Simulation summary

* ferric titanate (Fe2TiO5) (C2/c, #15), T = 300 K: r²SCAN+U lattice thermal conductivity along the a axis within a single 100 nm grain 3.4 W m⁻¹ K⁻¹, κL along b in a single 100 nm grain 3.9 W m⁻¹ K⁻¹, intragranular κ_lat along the c axis (grain size 100 nm) 4.2 W m⁻¹ K⁻¹
* Cu2MgSiSe2S2 (Fmm2, #42), T = 600 K: DFT (r2SCAN) lattice thermal conductivity along the a axis within a single 100 nm grain 2.1 W m⁻¹ K⁻¹, κL along b in a single 100 nm grain 1.5 W m⁻¹ K⁻¹, intragranular κ_lat along the c axis (grain size 100 nm) 1.3 W m⁻¹ K⁻¹
* potassium hexafluoropalladate(IV) (K2PdF6) (P-3m1, #164), T = 300 K: DFT (r2SCAN) lattice thermal conductivity along the a axis within a single 100 nm grain 1.0 W m⁻¹ K⁻¹, κL along b in a single 100 nm grain 1.0 W m⁻¹ K⁻¹, intragranular κ_lat along the c axis (grain size 100 nm) 0.93 W m⁻¹ K⁻¹
* La3LuBeS7 (P63), at 300 K: DFT (r2SCAN) lattice thermal conductivity along the a axis within a single 100 nm grain 0.99 W m⁻¹ K⁻¹, κL along b in a single 100 nm grain 0.99 W m⁻¹ K⁻¹, intragranular κ_lat along the c axis (grain size 100 nm) 1.9 W m⁻¹ K⁻¹
* TeSe2 (C2, #5), T = 600 K: r²SCAN+rVV10 lattice thermal conductivity along the a axis within a single 100 nm grain 0.45 W m⁻¹ K⁻¹, κL along b in a single 100 nm grain 0.67 W m⁻¹ K⁻¹, intragranular κ_lat along the c axis (grain size 100 nm) 1.5 W m⁻¹ K⁻¹
* MgPtTeO6 (P-31c, #163), T = 600 K: DFT (r2SCAN) lattice thermal conductivity along the a axis within a single 100 nm grain 7.4 W m⁻¹ K⁻¹, κL along b in a single 100 nm grain 7.4 W m⁻¹ K⁻¹, intragranular κ_lat along the c axis (grain size 100 nm) 2.5 W m⁻¹ K⁻¹
* potassium aurate (KAuO2) (Pmmm, #47), T = 300 K: DFT (r2SCAN) lattice thermal conductivity along the a axis within a single 100 nm grain 22 W m⁻¹ K⁻¹, κL along b in a single 100 nm grain 1.8 W m⁻¹ K⁻¹, intragranular κ_lat along the c axis (grain size 100 nm) 1.9 W m⁻¹ K⁻¹
* La5Y3O12 (I212121), at 300 K: DFT (r2SCAN) lattice thermal conductivity along the a axis within a single 100 nm grain 3.1 W m⁻¹ K⁻¹, κL along b in a single 100 nm grain 3.1 W m⁻¹ K⁻¹, intragranular κ_lat along the c axis (grain size 100 nm) 3.0 W m⁻¹ K⁻¹